{"formula": "C18H14ClNO2", "sg": "P2_1, no. 4", "xc": "r²SCAN+rVV10", "energy above the convex hull [meV per atom]": 287, "cohesive energy per atom [eV atom⁻¹]": 5.15, "density ρ [g/cm3]": 1.43}
{"formula": "C12H16Cl2N2Si", "sg": "P-1", "xc": "HSE06", "calculated minimum direct band gap [eV]": 4.55, "calculated E_g (with SOC) [eV]": 4.52}
{"formula": "strontium nickel silicide (SrNi6Si4)", "sg": "P-6m2, no. 187", "xc": "r2SCAN", "average Bader charge of Sr [e]": 1.28, "average Bader charge of Ni [e]": -0.30, "average Bader charge of Si [e]": 0.13}
{"formula": "BaCuTiS3", "sg": "Cmcm", "xc": "r2SCAN", "electron effective mass along c [m_e]": 0.52, "a-axis electron effective mass [m_e]": 1.4, "electron effective mass along b [m_e]": 13}